Simulation summary

## ZrAuIn (F-43m)
DFT-PBEsol results
formation energy: -0.53 eV/atom

## ZrTiGe (I4/mmm)
vdW-DF2 results
formation energy: -0.55 eV/atom

## Co4 Nb1 Si4 Ta3 (P-43m, #215)
SevenNet-0 (machine-learned potential) results
formation energy: -0.52 eV/atom

## Cd1 Cl2 F1 Tl1 (P2_1/m, #11)
rev-vdW-DF2 results
formation energy: -1.52 eV/atom

## Cs2HSeI (P21/m)
DFT (r2SCAN) results
formation energy: -1.27 eV/atom

## Sb1 Sc1 Se2 Te1 (Cm, #8)
r2SCAN+D3(BJ) results
formation energy: -1.02 eV/atom

## In2 O5 Zn2 (R3m, #160)
DFT (r2SCAN) results
formation energy: -1.66 eV/atom

## La1 N6 Sc5 (P-3m1, #164)
DFT-PBEsol results
formation energy: -1.86 eV/atom